- ordered W0.6Mo0.4 in Fmmm, (010) surface plane, 6.8 Å film: EAM (force field) surface formation energy 2.4 J/m²
- MnCoSeTe in P3m1, (11-20) surface, 8.0 Å film: DFT-PBE (remark: doubtful) surface formation energy 0.3 J/m²